r²SCAN+rVV10 predicts that Au1 Ba1 S1 Se2 Y1 (Cmcm, #63) has a mass density of 6.71 g/cm^3.
r²SCAN gives CuPdSe2 (Pmna) a mass density of 6.36 g/cm^3.
r²SCAN+rVV10 gives strontium silver gold antimonide (Sr<sub>2</sub>AgAu<sub>4</sub>Sb<sub>3</sub>) (P-4m2, #115) a mass density of 9.79 g/cm^3.
r²SCAN gives calcium phosphide (Ca<sub>5</sub>P<sub>3</sub>) (P6<sub>3</sub>/mcm, #193) a mass density of 2.46 g/cm^3.
r²SCAN gives the Zr-Mo-Co compound Zr<sub>3</sub>MoCo<sub>8</sub> (R3m, #160) a mass density of 8.54 g/cm^3.
r²SCAN gives the Sc-Ag-Zn compound Sc<sub>2</sub>Ag<sub>4</sub>Zn<sub>5</sub> (Fmmm, #69) a mass density of 7.10 g/cm^3.
r²SCAN+rVV10 gives Mo2 S2 Se4 Ti1 (P3m1, #156) a mass density of 5.51 g/cm^3.
r²SCAN gives Ni9Pd2Pt (P4/mmm) a mass density of 11 g/cm^3.
r²SCAN gives the La-Mg-Ag compound La<sub>2</sub>Mg<sub>6</sub>Ag<sub>3</sub> (P-62m, #189) a mass density of 4.51 g/cm^3.
r²SCAN predicts that the Co-Ir-Al compound CoIr<sub>5</sub>Al<sub>4</sub> (P4/mmm, #123) has a mass density of 14 g/cm^3.
r²SCAN+rVV10 gives CuC<sub>5</sub>O<sub>2</sub>N<sub>2</sub>H<sub>3</sub>Br (Pmc2<sub>1</sub>, #26) a mass density of 2.64 g/cm^3.
r²SCAN predicts that magnesium gold zinc germanide (Mg<sub>2</sub>Au<sub>4</sub>ZnGe) (R-3m, #166) (remark: elastically unstable) has a mass density of 11.8 g/cm^3.
r²SCAN+U predicts that calcium chromium oxide (Ca<sub>3</sub>Cr<sub>2</sub>O<sub>8</sub>) (C2, #5) has a mass density of 3.61 g/cm^3.
r²SCAN gives the Sr-Au-Sn-Bi compound Sr<sub>2</sub>Au<sub>4</sub>Sn<sub>3</sub>Bi (P-4m2, #115) a mass density of 9.78 g/cm^3.
r²SCAN gives MgIn14Bi (Amm2) a mass density of 7.22 g/cm^3.
r²SCAN+U predicts that lutetium vanadium oxide (Lu<sub>2</sub>V<sub>2</sub>O<sub>7</sub>) (P1, #1) has a mass density of 6.11 g/cm^3.
r²SCAN gives the Ba-Sr-Zn compound Ba<sub>5</sub>Sr<sub>2</sub>Zn (Pbam, #55) a mass density of 3.48 g/cm^3.
r²SCAN predicts that Bi2CrO6 (Aea2) has a mass density of 7.55 g/cm^3.
r²SCAN+rVV10 predicts that the Y-Cu-Bi compound Y<sub>4</sub>Cu<sub>3</sub>Bi<sub>8</sub> (P-4m2, #115) has a mass density of 9.60 g/cm^3.
r²SCAN predicts that the Sr-Ni-Zn compound Sr<sub>6</sub>NiZn (Amm2, #38) (remark: elastically unstable) has a mass density of 3.00 g/cm^3.
r²SCAN+rVV10 gives terbium cobalt telluride (Tb<sub>6</sub>CoTe<sub>2</sub>) (Pmc2<sub>1</sub>, #26) a mass density of 8.92 g/cm^3.
r²SCAN gives iron aluminum germanide (Fe<sub>14</sub>AlGe) (Cmmm, #65) a mass density of 7.66 g/cm^3.
r²SCAN predicts that silver cadmium oxide (Ag<sub>2</sub>CdO<sub>4</sub>) (I4<sub>1</sub>/amd, #141) has a mass density of 6.47 g/cm^3.
r²SCAN predicts that indium niobium fluoride (InNb<sub>2</sub>F<sub>11</sub>) (Ibam, #72) has a mass density of 3.34 g/cm^3.
r²SCAN predicts that kuznetsovite (Hg<sub>3</sub>(AsO<sub>4</sub>)Cl) has a mass density of 8.50 g/cm^3.
r²SCAN predicts that neodymium silver arsenide (NdAgAs<sub>2</sub>) (P4/nmm, #129) has a mass density of 7.68 g/cm^3.
r²SCAN gives the Sr-Rh-Sn compound Sr<sub>2</sub>Rh<sub>2</sub>Sn (Fdd2, #43) a mass density of 6.63 g/cm^3.
r²SCAN+U predicts that YbVO3 (P-1) has a mass density of 8.25 g/cm^3.
r²SCAN predicts that Cu1 S1 Se2 Sn1 Y1 (Cmcm, #63) has a mass density of 5.65 g/cm^3.
r²SCAN predicts that indium chromium titanium sulfide (In<sub>2</sub>Cr<sub>2</sub>TiS<sub>6</sub>) (C2/m, #12) has a mass density of 4.09 g/cm^3.
r²SCAN predicts that calcium bismuth oxide (Ca<sub>3</sub>Bi<sub>2</sub>O<sub>7</sub>) (Cmc2<sub>1</sub>, #36) has a mass density of 6.10 g/cm^3.
r²SCAN predicts that Cu2 La1 O2 Te2 Y1 (P4mm, #99) has a mass density of 6.82 g/cm^3.